Computed values

Palladium on the platinum site in RuPt in P4/mmm (6.25% Pd-doped, under -1.6% (001) epitaxial strain) was studied in DFT-PBEsol, where its unit cell dimension a equals 2.656 angstrom.

In<sub>6</sub>Se<sub>5</sub>S in Cm was studied in PBE+D3(BJ), where its mean interlayer d-spacing equals 8.273 angstrom.

The (11-20) surface of Li2ZnSi3 in P3m1 (6.1 Å film) was studied in optB86b-vdW, where its DOS near E<sub>F</sub> (about ±0.2 eV) equals 0.367 states/eV per atom.

Within DFT-PBE, a (110)-oriented film of HgTe (about 12 Å thick, with selenium in place of the outermost tellurium) is found to have an E<sub>vac</sub> − E<sub>CBM</sub> of 4.7 eV.

Boron on the carbon site (site 1 of 4) in Hf<sub>6</sub>ZrC<sub>4</sub>N<sub>3</sub> in R3m (25% B doping) was studied in DFT-PBE, where its DOS near E<sub>F</sub> (about ±0.4 eV) equals 0.247 states/eV per atom.

Within DFT-r2SCAN, a neutral S interstitial in CdZn3S3Se in Cm (32-atom cell, from the pure elements) (remark: doubtful: it includes the strain energy of another functional's geometry) is found to have a ΔE<sub>f</sub> of 2.2 eV.

Within PW91, a 2D sheet of Hf<sub>3</sub>TiSSe<sub>7</sub> in Cm (1-layer-thick film) is found to have an ionisation energy of 5.5 eV.

Within DFT-PBEsol, Pd<sub>2</sub>Ga<sub>9</sub>Pb in P1 (middle one of the dopant pairs) is found to have a pair interaction energy E<sub>int</sub> (negative values indicate attraction) of -0.869 eV.

MnV<sub>3</sub>Al<sub>2</sub>B<sub>4</sub> in Cm was studied in DFT-PBEsol, where its DOS near E<sub>F</sub> (about ±0.4 eV) equals 0.699 states/eV per atom and its enthalpy of mixing ΔH<sub>mix</sub> from the Cmmm end members Mn<sub>2</sub>AlB<sub>2</sub> and V<sub>2</sub>AlB<sub>2</sub> equals -6.113 meV atom⁻¹.

Within DFT-PBE, a 2D sheet of 2H-WTe<sub>2</sub> (3-layer-thick film) is found to have an ionisation energy of 4.6 eV.

Within DFT-r2SCAN, antimony on the magnesium site in MgZnSiGeO<sub>6</sub> in R3 (1 of 4 replaced) is found to have a substitution energy E<sub>sub</sub> of 9.0 eV.

Sn<sub>2</sub>Ge<sub>3</sub> in Cm was studied in PBE+D3 (remark: doubtful: it includes the strain energy of another functional's geometry), where its formation energy from the elements equals 0.1 eV atom⁻¹.